tetragonal PdLi2H4 (space group I4/mmm); PBEsol (remark: doubtful); hole effective mass (harmonic mean over directions): 1.119 m0
monoclinic Al4PAsSb2 (space group Cm); PBEsol; hole effective mass (harmonic mean over directions): 0.210 m0; G_VRH: 33.94 GPa; Young's modulus (Voigt–Reuss–Hill average): 86.35 GPa; Poisson's ratio (Voigt–Reuss–Hill average): 0.272; hardness (Vickers, empirical estimate): 5.125 GPa